{"compound": "alpha-aluminum oxide", "system": "C-Y pair (CO–YAl), charge -1, spin 1/2, about C1 symmetry, nucleus: Al with 5 O at 1.88 to 2.07 Å and 1 C at 1.89 Å, 1.89 Å from the atom with the most spin", "method": "HSE06", "quadrupole coupling eQVzz/h of ²⁷Al [MHz]": -16.7, "field-gradient asymmetry η": 0.19, "net spin on the atom (in its Voronoi cell) [electrons]": 0.009, "net s spin on the atom (in its PAW sphere) [electrons]": -0.005, "net p spin on the atom (in its PAW sphere) [electrons]": -0.002, "net d spin on the atom (in its PAW sphere) [electrons]": 0.005}
{"compound": "2H-aluminum nitride", "system": "Si-N pair (Si_Al–Nᵢ), charge +1, spin 1/2, about Cs symmetry, nucleus: Al with 5 N at 1.90 to 2.17 Å, 2.17 Å from the atom with the most spin", "method": "DD-PBE0 on HSE06 geometries", "remark": "the sign means little, as η is near 1", "quadrupole coupling eQVzz/h of ²⁷Al [MHz]": -3.60}